Q: What does transition-state theory on rev-vdW-DF2//r2SCAN+rVV10 give for thiophene adsorbed on SiOCH, modeled as methylated amorphous SiO$_2$ with 2.8 Si-CH$_3$ and 1.4 OH per nm² (lateral cell area 1.45 nm², under 10 Pa of gas) (remark: not checked against measurements; one patch of a glass that a learned potential made; the slab may have a lower form)?
A: The log10 of the equilibrium fractional coverage by the intact molecule, ignoring reactions (250 °C) is -7.6.

Task: estimate the transition-state theory on optB88-vdW//r2SCAN+rVV10 result for tetrakis(dimethylamido)hafnium adsorbed on a full inhibitor layer of bis(dimethylamino)dimethylsilane (bound by SiMe2(NMe2)2 + H* → SiC4H12N* + C2H7N; 1.8 per nm²), less one molecule per cell, on amorphous Al$_2$O$_3$ film surface with an areal OH density of 7.2/nm² (lateral cell area 1.11 nm², under 10 Pa of gas) (remark: not checked against measurements; crowded by its periodic images; one patch of a glass that a learned potential made; the slab has a lower form; with estimated vibrations).
Answer: log10 of the equilibrium fractional coverage by the intact molecule, ignoring reactions (250 °C) -2.9

Q: What does transition-state theory on rev-vdW-DF2//r2SCAN+rVV10 give for bis(ethylcyclopentadienyl)ruthenium adsorbed on clean (0001) facet of Co (lateral cell area 0.84 nm², under 10 Pa of gas) (remark: this method missed its lab check on desorption; a lower, reacted state exists; crowded by its periodic images)?
A: The log10 of the equilibrium fractional coverage by the intact molecule, ignoring reactions (250 °C) is -3.8.

Q: What does transition-state theory on r2SCAN+rVV10 give for (cyclopentadienyl)tris(dimethylamido)hafnium adsorbed on a full inhibitor layer of (dimethylamino)trimethylsilane (bound by SiMe3(NMe2) → SiC5H14N* + ½ H2; 1.9 per nm²), less one molecule per cell, on clean (0001) facet of Ru (lateral cell area 1.57 nm², under 10 Pa of gas) (remark: not checked against measurements; with estimated vibrations)?
A: The log10 of the equilibrium fractional coverage by the intact molecule, ignoring reactions (250 °C) is 0.0.